DFT results

RuO4 adsorbed on the clean m-HfO2(001) surface (not dissociated, surface concentration 0.95E14 cm-2) was studied in r²SCAN+rVV10 (remark: the surface is metastable, as it has a lower form; a bond of the surface opens), where its deformation energy of the surface equals 4.85 eV, its deformation energy of the adsorbate equals 4.75 eV, its interaction energy of the deformed adsorbate and surface equals -12.69 eV, its nonlocal dispersion term of the adsorption energy equals -0.57 eV, its zero-point energy change on adsorption equals 0.07 eV and its highest harmonic wavenumber of the adsorbate equals 1045 cm-1.

SiHCl2/C54-TiSi2(111) (Si termination, I precoverage 5.9 nm⁻²) (simulation cell of 1.36 nm² in the surface plane) was studied in rev-vdW-DF2 (remark: this method missed its lab check on clean surfaces; the surface itself rearranges; an adsorbed state may be short-lived; the layer has a lower arrangement that the search missed), where its formation energy (against HCl(g), SiH4(g) and H2(g)) equals -1.60 eV and its change in adsorption energy from the clean surface (positive if weaker) equals 0.70 eV.

A complex of a substitutional F impurity at the O site and a substitutional F impurity at the O site in cubic Y2O3 (charge +1, spin 1/2, about C1 symmetry, nucleus: Y with 6 O at 2.28 to 2.33 Å, 3.89 Å from the atom with the most spin) was studied in DD-PBE0 on HSE06 geometries (remark: hardly checked against measurements for such a metal; this charge is never the stable one; the orbital term is left out, and may be large; the isotropic part lacks core polarization), where its isotropic ⁸⁹Y hyperfine coupling a equals -18.8 MHz and its axial ⁸⁹Y hyperfine coupling b (A∥ = a + 2b) equals -1.13 MHz.

Within rev-vdW-DF2, the reaction Ir(acac)3* + O* → Ir(acac)2* + CH3C(O)2CHC(CH3)O* on Ir(100) (acac: acetylacetonate) (remark: the saddle is only one stage's, and another may be higher; DFT didn't follow the whole path) is found to have a Ir-O distance in the transition state (breaking bond) of 2.06 Å, a C-O distance in the transition state (forming bond) of 2.75 Å, a magnitude of the transition state's imaginary frequency (rigid slab) of 169 cm-1, a net Bader charge on the adsorbate in the transition state of -0.95 e and a zero-point correction to the forward barrier of -0.03 eV.

A complex of a substitutional S impurity at the N site and a N vacancy in alpha-GaN (energetically preferred configuration in each charge state) was studied in r2SCAN (remark: its two charges lie on unlike sites or axes; not checked against measurements), where its transition level above valence band (+1/0) equals 2.00 eV, its pressure coefficient of the transition level's height above the valence band (+1/0) equals -1 meV/GPa and its pressure coefficient of the transition level's depth below the conduction band (+1/0) equals 37 meV/GPa.

an added yttrium atom in amorphous silicon oxycarbide with 9% C and no H (q = +1, ensemble mean over amorphous models, lowest-energy site in each) was studied in r2SCAN (remark: this method missed its lab check; the glass is a bond-switching model), where its distance from Y to its nearest atom equals 2.12 Å.

CO loss from adsorbed Rh(hfac)(CO)2, Rh(hfac)(CO)2* → Rh(hfac)(CO)* + CO*, on Rh(211) at an B precoverage of 11.2 nm⁻² (1.78 nm² cell, hfac: hexafluoroacetylacetonate) was studied in rev-vdW-DF2 (remark: this method missed its lab check on clean surfaces' barriers; it binds differently on the clean surface), where its energy of the transition state less that on the clean surface, both relative to the gas equals 0.64 eV.

Within transition-state theory on PBEsol with r²SCAN+rVV10's prefactor, a single Re atom adsorbed on clean AlN(10-10) (remark: the same calculation in r2SCAN+rVV10 missed its lab check on barriers; assumes that the spin changes freely along the path; functionals disagree on its spin) is found to have a rate per path of hopping in the second easiest direction (25 °C) of 2.3e-24 s⁻¹, a rate per path of hopping in the second easiest direction (100 °C) of 6.2e-17 s⁻¹, a rate per path of hopping in the second easiest direction (250 °C) of 1.8e-08 s⁻¹ and a rate per path of hopping in the second easiest direction (400 °C) of 0.00090 s⁻¹.

Within HSE06, a near-interfacial O_i defect in the SiO2-on-4H-SiC(11-20) structure (7.4 Å from interface 2 inside 4H-SiC, 1 C + 1 Si bonds in charge state 0, 4 Si bonds in charge state -2) (remark: one site in one model; this method missed its lab check) is found to have a transition level above valence band of 4H-SiC (0/-2) of 2.61 eV, a transition level below conduction band of 4H-SiC (0/-2) of 0.53 eV, a transition level above valence band of amorphous SiO2 (0/-2) of 4.75 eV and a transition level below conduction band of amorphous SiO2 (0/-2) of 2.73 eV.

Within harmonic transition-state theory on r²SCAN+rVV10//rev-vdW-DF2, the reaction Ru(tmm)(CO)3* → Ru(CO)3* + tmm* on Al/Ru-terminated RuAl(110) (tmm: trimethylenemethane) (remark: the same calculation in rev-vdW-DF2 missed its lab check on barriers; a pose with a barely broken bond is lower; DFT didn't follow the whole path; the slab's lower magnetic state isn't used) is found to have a log10 of the forward rate constant in s⁻¹ (200 °C) of 12.3, a log10 of the forward rate constant in s⁻¹ (300 °C) of 12.3 and a log10 of the forward rate constant in s⁻¹ (400 °C) of 12.4.

the breaking of the Si-N bond by HF2⁻(aq) in SiN_x modeled as the cluster Si(OH)3-NHSiH3 (4 additional explicit water molecules, 1 M etchant, associative mechanism) was studied in ωB97M-V/C-PCM//B3LYP-D4 (remark: this method missed its lab check), where its Gibbs energy of the reactant complex relative to the separated reactants (25 °C) equals 15.7 kJ/mol, its Gibbs energy of the first transition state relative to the separated reactants (Si-F forms and H transfer, 25 °C) equals 45.6 kJ/mol, its Gibbs energy of the first intermediate relative to the separated reactants (adduct, 25 °C) equals 29.4 kJ/mol, its Gibbs energy of the second transition state relative to the separated reactants (H transfer, 25 °C) equals 52.5 kJ/mol, its Gibbs energy of the second intermediate relative to the separated reactants (adduct, 25 °C) equals 4.5 kJ/mol and its Gibbs energy of the third transition state relative to the separated reactants (Si-N breaks, 25 °C) equals 4.5 kJ/mol.

Within DD-r²SCAN + one-dimensional multiphonon theory with HSE06 coupling, a complex of a substitutional C impurity at the Si site and an O vacancy in alpha-quartz SiO2 (M_tot = 1 μ_B at q = +1, M_tot = 0 μ_B at q = 0, metastable state at q = +1) (remark: one charge is never the lowest (negative U); one vibration describes it poorly; from an extrapolated curve; such values missed their lab check badly, and real capture can be far faster) is found to have a direct multiphonon capture cross-section at 300 K (hole capture at charge 0) of 4.6e-17 cm².

Within HSE06, Hf on Si's site near the interface of monoclinic HfO2(001) on amorphous SiO2 (at a depth of 1.6 Å in amorphous SiO2 from interface 2, 4-fold coordinated by O) (remark: one site in one model; includes a wider rearrangement of the stack; not converged with the cell's size; this method missed its lab check) is found to have an effective correlation energy U (charge -1) of 0.07 eV.

Within HISS, a substitutional Ag impurity at the Al site in α-Al2O3 (net spin moment: 1 μB for charge +1, 2 μB for charge 0) (remark: this method missed its lab check) is found to have a transition level above valence band (+1/0) of 1.67 eV and a transition level below conduction band (+1/0) of 7.78 eV.

Within r²SCAN+rVV10, H2 on the bare copper (100) surface (not dissociated, surface concentration 0.99E14 cm-2) is found to have a shortest bond from adsorbate H to surface Cu of 1.85 Å and a largest change in H-H bond length on adsorption of 0.041 Å.

Within r²SCAN+rVV10, a ferroelectric Pca2_1 Hf0.5Zr0.5O2(001) film sandwiched between Mo(110) electrodes under short-circuit conditions (8 cation planes thick, ordered alloy, bcc Mo strained to fit the film, abrupt single-domain model, polarization counted from cubic fluorite, with Hf in place of all the outermost cations at its top interface, polarized toward the top interface) (remark: not checked against measurements) is found to have an out-of-plane polarization in the film's middle as a share of the bulk's of 99 %.